DFT results

* BHf₄In₂N in P-3m1, C_B, 1/4 substitution: rev-vdW-DF2 electronic DOS in a window of about ±0.4 eV centered on the Fermi energy 0.352 states/eV per atom
* MgCdZnTe3 in Imm2, (010) surface, 6.7 Å film: mTASK E_vac − E_CBM 2.47 eV
* Pd8AuIn2 in Immm, (001) surface, 12.0 Å film: r2SCAN+SOC (remark: doubtful: it includes the strain energy of another functional's geometry) surface energy 1.52 J m-2
* Hf2Si, (100) film, about 10 Å thick, with Zr for the outermost Hf: vdW-DF-cx computed band-gap energy 0.00 eV